First-principles data

Within PBEsol, MoSi$_{2}$Ta$_{2}$ (space group No. 127) is found to have a ΔE$_{f}$ of -0.54 eV per atom. CsRhTe$_{2}$ (space group No. 166) was studied in PET-OMat-S (machine-learned potential), where its ΔE$_{f}$ equals -0.59 eV per atom. AlIn$_{2}$Zr (space group No. 119) was studied in LAK, where its ΔE$_{f}$ equals -0.27 eV per atom. Within BEEF-vdW, Ag$_{4}$PdPtY$_{6}$ (space group No. 139) is found to have a ΔE$_{f}$ of -0.56 eV per atom. Within PET-OMAD-S (machine-learned potential), B$_{4}$HfW$_{3}$ (space group No. 25) is found to have a ΔE$_{f}$ of -0.55 eV per atom. Al$_{2}$As$_{2}$InN (space group No. 119) was studied in r²SCAN, where its ΔE$_{f}$ equals -0.49 eV per atom. Within LDA, KNa$_{5}$O$_{2}$S (space group No. 8) is found to have a ΔE$_{f}$ of -1.27 eV per atom. Within HSE06, BiF$_{4}$Na (space group No. 123) is found to have a ΔE$_{f}$ of -2.62 eV per atom.